DFT results

With optB88-vdW, we obtain for Ge substituting for Si (site 1 of 4) in ZrTi2PtSi4 (Pm) (1 in 16) (remark: doubtful: it includes the strain energy of another functional's geometry) an energy of substitution of 0.5 eV.
With r2SCAN, we obtain for CaH2GeO4 (I-42d) a computed band gap of 5.0 eV.
With PBE, we obtain for N replacing O in rokühnite (H4FeO2Cl2) (12.5% N doping) an a of 7.957 Å, a unit cell dimension b of 8.527 Å, a c-axis length of 3.625 Å, a mean dopant-site bond length (CN = 2) of 1.020 Å and a relative change in volume per atom of -0.526 %.
Calculations on Al replacing Zn (site 2 of 2) in 4H-zinc sulfide (25% Al doping) with vdW-DF yield a computed widest gap in the density of states around EF of 1.704 eV and a computed energy gap between occupied and unoccupied states of 0.000 eV. Experiment gives undoped ZnS (4H, P63mc) a band gap of 3.85 eV.
Calculations on a freestanding sheet of 4H-tin disulfide (P63mc) (2 monolayers) with PBE+D3(BJ) yield a cleavage energy of 0.3 J m⁻².
Calculations on a (001)-oriented surface of monoclinic hafnium oxide (d_slab = 10.6 Å) with r2SCAN yield an IP of 7.5 eV.
With r2SCAN, we obtain for a (100)-oriented surface of C54 titanium digermanide (Fddd) (d_slab = 5.0 Å) an electronic density of states near the Fermi level (within about 0.2 eV) of 0.680 states/eV per atom.
Calculations on BST50 (Cm) with PBEsol yield an a of 7.956 Å, a unit cell dimension b of 7.864 Å, a c-axis length of 3.938 Å and a conventional-cell β of 90.11 degrees.